First-principles data

TASK gives an O vacancy plus H close to the interface between orthorhombic-phase Hf$_{0.5}$Zr$_{0.5}$O$_{2}$(100) and amorphous SiO$_{2}$ (5.9 Å from interface 1, on the orthorhombic Hf$_{0.5}$Zr$_{0.5}$O$_{2}$ side) (remark: one site in one model; the passivant doesn't stay bonded at the defect; a nearby site is lower; a lower state of another sort isn't counted; its depth differs with its charge; the same calculation in HSE06 missed its lab check) an ε(+3/+1) above the valence band of orthorhombic-phase Hf$_{0.5}$Zr$_{0.5}$O$_{2}$ of 1.77 eV.